Si1 Ta2 V3 (P6$_{3}$/mmc, no. 194) was studied in r2SCAN, where its high-frequency edge of the phonon DOS equals 439 cm-1, its mean phonon frequency equals 208 cm-1, its first-moment Debye temperature equals 399 K, its widest gap in the phonon density of states equals 55 cm-1, its zero-point vibrational energy equals 38.7 meV per atom and its isochoric specific heat capacity (298 K) equals 0.251 J/g·K.
Within HSE06 + spin-orbit coupling, holes in Ba3Sc2S6 (I4/mmm) is found to have a Seebeck coefficient at 600 K and a carrier concentration of 1e+18 cm⁻³ of 547 uV/K, a Seebeck coefficient at 600 K and a carrier concentration of 1e+19 cm⁻³ of 350 uV/K, a Seebeck coefficient at 600 K and a carrier concentration of 1e+20 cm⁻³ of 160 uV/K and a Seebeck coefficient at 600 K and a carrier concentration of 1e+21 cm⁻³ of 54 uV/K.